a-Ga-Zn-O (Ga:Zn = 1:5) containing an H_i defect (N = 150 atoms, sample 7) was studied in DD-PBE0 + transition-state theory with r2SCAN prefactors (remark: a learned potential made the glass; the activation energy is too high, to judge by measurements), where its defect diffusivity at 100 °C in charge state +1, as log10(D in cm²/s) equals -19.5, its defect diffusivity at 200 °C in charge state +1, as log10(D in cm²/s) equals -15.7, its defect diffusivity at 300 °C in charge state +1, as log10(D in cm²/s) equals -13.1 and its defect diffusivity at 400 °C in charge state +1, as log10(D in cm²/s) equals -11.3. wurtzite-structure Al0.83Sc0.17N with 4.17% of its cation sites occupied by Lu (unstressed, disorder represented by a single Al38Sc8Lu2N48 quasirandom cell) was studied in r2SCAN+rVV10, where its mean BEC of N perpendicular to c equals -2.67 e and its mean c-axis Born effective charge of N equals -2.82 e. Within RPBE//rev-vdW-DF2, atomic Si adsorbed on Si-terminated Mo3Si(110) (remark: the same calculation in rev-vdW-DF2 missed its lab check) is found to have a reaction energy of formation from gaseous SiH4 and gaseous H2 of -0.30 eV. Within rev-vdW-DF2, CN adsorbed on Al/Ir-terminated IrAl(110) is found to have a net charge of the adsorbed species by Bader analysis of -0.83 e, a work function change upon adsorption at one adsorbate per 1.02 nm² of 0.31 eV and an ω_max of the adsorbate (harmonic) of 1909 cm⁻¹. Within r2SCAN on HSE06 geometries, a copper atom occupying a silicon lattice site in 4H-silicon carbide (4H polytype, charge +1, spin 1, on the hexagonal site of Si, about C1 symmetry, nucleus: C with 3 Si at 1.87 to 1.90 Å and 1 Cu at 2.00 Å, 3.3 Å from the atom with the most spin) (remark: in a test radical the isotropic part was over 25% off the all-electron value) is found to have an isotropic ¹³C hyperfine coupling constant of 22.1 MHz and a ¹³C anisotropic hyperfine parameter b (A∥ = a + 2b) of 10.8 MHz. Manganese replacing rhodium at the 60-degree (1/2)⟨110⟩ dislocation in rhodium [Fm-3m] (b = 1/2⟨110⟩, ξ ∥ ⟨110⟩, (111) glide plane, defect repeated periodically every 8.0 Å along the line) was studied in PBEsol, where its shortest interatomic distance to Mn in the bulk crystal equals 2.65 angstrom, its net charge on the manganese atom from Löwdin population analysis, in the bulk equals 0.50 e and its Hirshfeld moment on the Mn atom in the bulk crystal equals 2.68 μB. The reaction Hf(NEtMe)4 → C12H31HfN4* + H* (by C-H scission; Hf(NEtMe)4 = tetrakis(ethylmethylamido)hafnium) at a full inhibitor layer of trimethoxy(propyl)silane (bound by Si(nPr)(OMe)3 → SiC6H15O3* + ½ H2; 1.9 per nm²), less one molecule per cell, on bare Ru(0001) (1.57 nm² cell, gas at 10 Pa) was studied in transition-state theory on optB88-vdW//r2SCAN+rVV10 (remark: not checked against measurements; with estimated vibrations), where its activation energy of the reaction from the adsorbed state, from the local Arrhenius slope at 250 °C equals 1.10 eV, its log10 of the surface reaction rate constant relative to the adsorbed state, k in s⁻¹, T = 250 °C equals 2.5, its log10 of the reverse rate constant in s⁻¹ at 250 °C equals 5.1 and its log10 of the reaction probability per impingement at T = 250 °C equals -2.9. The etch step (*Si)SiHCl2 + H2O(g) → *SiH + SiHCl2(OH)(g) (H2O breaking the last Si-Si back bond) on Si(111), with one H on each top Si atom (1.15 nm² cell) was studied in r2SCAN+rVV10, where its interatomic distance between the newly bonded Si and H atoms in the product equals 1.50 angstrom. Within rev-vdW-DF2, the reaction CH2CHCCH* → CHCHCCH* + H* on Ni/Si-terminated NiSi(010) (axes b < a < c) (remark: this method missed its lab check) is found to have an activation energy (E_a) relative to the adsorbed reactant state of 0.99 eV and a TS energy vs. gas-phase reactant of -2.47 eV. monoclinic (P21/c) ZrO2 with Al on 6.25% of the cation sites and F on 3.12% of the anion sites (stress-free, one quasi-random Zr30Al2O62F2 cell) was studied in r2SCAN+rVV10 (remark: not checked against measurements), where its total energy relative to the ferroelectric orthorhombic phase (Pca21) equals -32.6 meV per formula unit. Within PBE0-D3(BJ) on r2SCAN+rVV10 geometries, one Ar atom in a-Si:H supercell of composition H12Si108 (hydrogen atomic fraction 10%) (one simulation cell's bottleneck, ring of 16 Si atoms, centered 1.36 Å from the closest atom of the pristine glass, closest contact Ar···H = 2.23 Å) (remark: not checked against measurements; a learned potential made the glass) is found to have a gas permeation barrier, taken as the maximum insertion energy along the easiest path through the glass with respect to the free gas of 1.85 eV and a bottleneck energy of the easiest diffusion path through the glass, relative to the most stable site of 1.72 eV. one Y atom on free-standing monolayer h-BN with a four-atom hole (one B and its three neighbours) was studied in RPBE on r2SCAN+rVV10 geometries (remark: the same calculation in r2SCAN+rVV10 missed its lab check), where its binding strength at the deepest site, measured from the isolated atom (positive if bound) equals 1.96 eV, its E_TS − E_free atom for penetration through the sheet equals -1.85 eV, its energy at the most stable site relative to an adatom on the pristine sheet equals -2.01 eV and its energy at the through-sheet saddle point with respect to an adatom on the defect-free sheet equals -1.90 eV. Cu4 cluster on Al(111) (unreacted with the surface) was studied in PBEsol (remark: the same calculation in r2SCAN+rVV10 missed its lab check), where its energy of the heaped or upright form less the flat-lying form equals 0.88 eV. Within HSE06, tetragonal zirconium trialuminide (DFT-r2SCAN optimised crystal structure) is found to have an areal ballistic conductance for transport normal to the (001) plane of 0.286 ×10¹⁵ S/m², an areal ballistic conductance for transport normal to the (100) plane of 0.429 ×10¹⁵ S/m², an areal ballistic conductance for transport normal to the (110) plane of 0.428 ×10¹⁵ S/m², an areal ballistic conductance for transport normal to the (101) plane of 0.426 ×10¹⁵ S/m² and an areal ballistic conductance for transport normal to the (111) plane of 0.424 ×10¹⁵ S/m². A boron atom occupying a nitrogen lattice site in wurtzite aluminum nitride (q = +4, B relaxed off-site to a vacancy–interstitial-like geometry, no electron–phonon scattering, defect density 1e20 cm⁻³, isotropic average) was studied in PBEsol (partly with r2SCAN force constants) + T-matrix and Boltzmann transport (remark: the same calculation in r2SCAN missed its lab check on dopants that give free carriers; the defect's scattering is probably a little low), where its 200 K lattice thermal conductivity equals 141 W/mK, its 400 K lattice thermal conductivity equals 79.7 W/mK and its 600 K lattice thermal conductivity equals 59.5 W/mK. Within r2SCAN on r2SCAN+rVV10 geometries, a proton bound to O at the 180° domain wall on (11-20) in R3c LiTaO3 (the Y wall, charge +1, defect at (0.25, 0.625, 0.875) of the non-polar parent's rhombohedral cell, one defect per 81 Å² of wall) (remark: not checked against measurements) is found to have a clean-wall barrier for an equal wall area of 0.116 eV. Al_Hf–V_O pair at the 180° (010) DW in polar o-phase Hf0.5Zr0.5O2 (Pca2_1) (charge state +1, 3-fold O site, defect positions (0, 0, 0) and (0.25, -0.25, -0.25) in the cell of the nonpolar parent phase, alternating cation layers along c, tetragonal pattern and polar-layer registry preserved, 1 defect/53 Å² of wall) was studied in r2SCAN+rVV10, where its shortest aluminum bond at the most stable domain-wall position equals 1.78 angstrom, its AIM charge of Al (Bader partitioning) at its optimal site at the domain wall equals 2.56 e, its minimum Al bond length in the lower-energy domain equals 1.81 angstrom and its AIM charge of Al (Bader partitioning) in the domain of lowest energy equals 2.59 e. An N atom (bonded to 1 H at 1.02 Å and 3 Si at 1.79 to 1.90 Å; 3.5 Å from the defect's centre; 3.2 Å into the amorphous Si3N4 from the interface at the metal face (0001) of Al0.25Ga0.75N) at an N vacancy (charge -1; 3.4 Å into the amorphous Si3N4 from the interface at the metal face (0001) of Al0.25Ga0.75N) in a stack of Si3N4/Al0.25Ga0.75N (polar faces) was studied in HSE06 ΔSCF (remark: atoms' shifts narrowly missed their lab check; one small model of the interface), where its XPS binding-energy shift of N 1s from the same atom's defect-free value equals 1.69 eV. Al on Hf's site in HfO2 [Pca21] (charge 0, spin 1/2, about C1 symmetry, nucleus: Al with 6 O at 1.91 to 2.01 Å, part of the defect, 1.97 Å from the atom with the most spin) was studied in HSE06 (remark: a lower, rearranged state exists; the electron may be partly the host's own; the isotropic part lacks core polarization), where its smallest-magnitude principal value of the ²⁷Al hyperfine tensor equals -22.8 MHz, its aluminum-27 A-tensor principal value ranked second by magnitude equals -25.5 MHz and its ²⁷Al principal hyperfine constant A_ii (largest in magnitude) equals -25.8 MHz. Within rev-vdW-DF2, the bond scission of adsorbed SiHCl2 that gives SiHCl* and Cl* on tungsten (110) (remark: not checked against measurements) is found to have a surface reaction energy ΔE, each adsorbate in its own cell of -0.98 eV. the gas-phase reaction BiH2Me → BiH + CH4 was studied in r2SCAN-D4//PBE0-D3(BJ) (remark: not checked against measurements; the products need a change of spin), where its H_TS − H_reactants at 298 K, single step equals 144.7 kJ mol⁻¹. An O atom (bonded to 3 Ga at 1.80 to 1.97 Å) in a-InGaZnO4 model prepared by cooling at 3 K/ps (non-defective cell, melt-quench realization 1) was studied in LAK on r2SCAN geometries (remark: such values missed their lab check; a learned potential made the glass), where its ¹⁷O quadrupole coupling C_Q (eQV_zz/h) equals 4.52 MHz. The reaction O-[C4H12NSi]* + MoOCl4 → O-MoCl4(O[C4H12NSi])* at a full inhibitor layer of bis(dimethylamino)dimethylsilane (bound by SiMe2(NMe2)2 + H* → SiC4H12N* + C2H7N; 1.8 per nm²) on non-crystalline Al2O3 with 7.2 surface OH groups per square nanometer (supercell area of 1.11 nm²) was studied in optB88-vdW//r2SCAN+rVV10 (remark: not checked against measurements; from a constrained structure, not a true saddle; one patch of a glass that a learned potential made; the slab has a lower form), where its ΔE_TS (vs. separated reactants) equals 0.54 eV and its activation energy E_a referenced to the adsorbed state equals 1.45 eV. Within r2SCAN-D4//ωB97X-D3(BJ), the gas-phase ion-pair formation e⁻ + ZnEt(nPr) → Zn(nPr)⁺ + C2H5⁻ + e⁻ (remark: not checked against measurements) is found to have an E_th (thermochemical, 0 K) of 9.95 eV. SiMeCl3 adsorbed on hydroxylated anatase TiO2(001), with 4.7 terminal OH per nm² (undissociated, 0.78 molecules/nm²) was studied in HSE06-D3//r2SCAN+rVV10 (remark: not checked against measurements; the real surface's reconstruction is left out), where its binding energy to the surface (negative if bound) equals -0.90 eV. Vacancy-assisted aluminum migration in RuTi [Pm-3m] (Ru-site substitutional–vacancy pair, vacancy also on the Ru site) was studied in r²SCAN (remark: this method missed its lab check; a structure wasn't relaxed in its final electronic state; an upper bound), where its extrinsic diffusion activation energy (fixed vacancy concentration) equals 4.30 eV. Cr on W's site beside O on Se's site in free-standing monolayer 2H-WSe2 was studied in rev-vdW-DF2 (remark: its spin or shape changed in this method; not checked against measurements), where its binding energy (energy cost of separating the pair) for neutral defects equals -0.12 eV. Within r2SCAN+rVV10//rev-vdW-DF2, the reaction AlH2I* → AlHI* + H* on Cu(111) (remark: the same calculation in rev-vdW-DF2 missed its lab check) is found to have an activation energy (E_a) relative to the adsorbed reactant state of 0.08 eV and a TS energy vs. gas-phase reactant of -2.39 eV. the bond scission of adsorbed CH2C(CH2)OH that gives CH2C(CH)OH* and H* on iridium (111) was studied in optB88-vdW//rev-vdW-DF2 (remark: the same calculation in rev-vdW-DF2 missed its lab check), where its activation energy (E_a) relative to the adsorbed reactant state equals 0.72 eV. Within LDA, wurtzite-structure Al0.67Sc0.33N with 8.33% of its cation sites occupied by B ((0001) thin film under 0% biaxial strain, one quasirandom Al28Sc16B4N48 supercell, monodomain state) (remark: not checked against measurements) is found to have a piezoelectric stress coefficient e33 of 2.58 C m⁻², a piezoelectric stress coefficient e31 of -0.91 C m⁻², a piezoelectric stress coefficient e15 of -0.26 C m⁻² and an effective piezoelectric stress coefficient e31,f of a clamped film of -2.82 C m⁻². HfNi2Si2 [I4/mmm] was studied in r²SCAN (remark: not checked against measurements), where its PDOS_Ni-s(E_F)/ΣPDOS(E_F) equals 1 %, its Ni-p fraction of the projected DOS at the Fermi energy equals 3 % and its Ni d-orbital share of the PDOS at E_F equals 48 %. An O atom (bonded to 2 Si at 1.62 Å with an angle of 130°; 2.8 Å from the defect's centre; 2.4 Å into the amorphous SiO2 from the interface) at an O vacancy (charge 0; 3.8 Å into the amorphous SiO2 from the interface) in a stack of SiO2 layer on the (111) surface of silicon was studied in r2SCAN ΔSCF on HSE06 geometries (remark: atoms' shifts narrowly missed their lab check; one small model of the interface), where its XPS binding-energy shift of O 1s from the same atom's defect-free value equals 0.08 eV.